First-principles data

[PBE] PtNi3Ga4 (No. 146), +1% biaxial strain in the (0001) plane: lattice parameter a = 6.786 Å, length of lattice vector c = 8.187 Å, ρ = 9.920 g cm⁻³, mean distance to the closest neighbouring atom = 2.454 Å, d_min(Ni–first shell) = 2.442 Å, maximum first-shell bond length around nickel = 2.982 Å
[MACE-MPA-0 (machine-learned potential)] Zr3N (No. 167): E_form = -0.9 eV atom⁻¹
[PBEsol] glaserite-type K3NaCr2O8, +3% uniaxial strain along [0001], other dimensions held: average ε_∞ = 2.801, polarization-averaged long-wavelength refractive index = 1.673, birefringence (n_e − n_o) = 0.004 [lab value: unstrained K3NaCr2O8 (hexagonal, P-3m1): refractive index = 1.7278 (at 589 nm, in the basal plane)]
[PBE+D3(BJ)] InBNAs (No. 187): ρ = 4.904 g cm⁻³, mean distance to the closest neighbouring atom = 2.011 Å, lattice parameter a = 3.483 Å, length of lattice vector c = 6.914 Å, average In-site bond length (3 nearest neighbors) = 2.011 Å
[PBEsol] corundum-type In2O3 (No. 167), +2% biaxial strain in the (0001) plane: ε_zz (z normal to the (0001) plane) = -2.098 %
[PET-MAD-S 1.6 (machine-learned potential)] BiCuSeO (No. 129), +1.6% uniaxial strain along [100]: volume per atom = 17 Å^3/atom
[LDA] LiAlNbP3 (No. 40), on the lattice of LiAlVP3 (remark: doubtful: the average over energy may be far from the value at the Fermi level itself, and can even change the other way): DOS near E_F (about ±0.4 eV) = 0.330 states/eV per atom
[PBE] Sn3Si2GeO12 (No. 3): electron effective mass = 0.43 m_e
[PBEsol] InGaNAs (No. 156), +3.6% uniaxial strain along [1-100], other dimensions held: calculated E_gap = 0.0 eV
[rev-vdW-DF2] WReSe3Te (No. 156): volume per atom = 22 Å^3/atom
[r2SCAN] ordered Si0.5Ge2.5N4 (No. 6), +1.5% biaxial strain in the (010) plane: electron effective mass = 0.28 m_e
[PBEsol] Sb2Se3, sheet, +4% biaxial strain in its plane: VBM depth below vacuum = 5.3 eV
[MACE-MPA-0 (machine-learned potential)] Ga2Al3BN6 (No. 156): elastic stiffness coefficient c11 = 202.7 GPa, elastic stiffness coefficient c12 = 263.8 GPa, elastic stiffness coefficient c13 = 87.81 GPa, elastic stiffness coefficient c33 = 417.6 GPa, elastic stiffness coefficient c44 = 76.22 GPa
[HSE06@PBE] ordered SnS0.5Se1.5 (No. 156), -1% biaxial strain in the (0001) plane: calculated E_gap = 1.1 eV
[r2SCAN] CsKCoF5 (No. 63): highest spin moment of any atom = 3.160 μ_B
[PBEsol] Al5BN6 (R3), -1.2% uniaxial strain along [0001]: lattice parameter a = 5.258 Å, length of lattice vector c = 14.35 Å, ρ = 3.333 g cm⁻³, mean distance to the closest neighbouring atom = 1.756 Å, d_min(B–first shell) = 1.632 Å, maximum first-shell bond length around boron = 1.641 Å
[PBEsol] NaAgBr2 (No. 156): E_form = -1.0 eV atom⁻¹
[rVV10] TaPtS2Se2 (No. 12): DOS near E_F (about ±0.2 eV) = 0.549 states/eV per atom
[r2SCAN] ordered Sn0.5Ge0.5C (No. 8), -0.5% biaxial strain in the (001) plane: volume per atom = 14 Å^3/atom
[MACE-MPA-0 (machine-learned potential)] CaLu2CrO6 (No. 148): volume per atom = 13 Å^3/atom
[PBE] rock-salt TaC (Fm-3m), -1% biaxial strain in the (001) plane: lowest ω_opt(Γ) (< 0 if imaginary) = 527.4 cm⁻¹
[PBEsol] RuPd2Ni3Si3 (No. 38), +3% biaxial strain in the (001) plane: DOS near E_F (about ±0.2 eV) = 0.519 states/eV per atom, ΔE vs. the undeformed cell = 17.32 meV/atom, half-trace of the in-plane stress tensor (compression negative) = 7.162 GPa
[PBEsol] CdInAlO4 (No. 160), +1.6% biaxial strain in the (11-20) plane (remark: doubtful): direction-averaged hole mass m_h (harmonic mean) = 2.405 m_e
[PBE+D3(BJ)] In3GaSe3S (No. 156): lattice parameter a = 3.927 Å, length of lattice vector c = 16.30 Å, ρ = 5.210 g cm⁻³, mean distance to the closest neighbouring atom = 2.586 Å, d_min(In–first shell) = 2.545 Å, maximum first-shell bond length around indium = 2.786 Å